HISS predicts that a Ge dangling bond (backed by three Ge) with added F near the interface of GeO2 on Ge(001) (model 2) (0.0 Å into the Ge from interface 2) (remark: one site in one model; shallow levels aren't counted; a lower structure may be missing) has a stable charge across the gap of Ge of 0.00 e.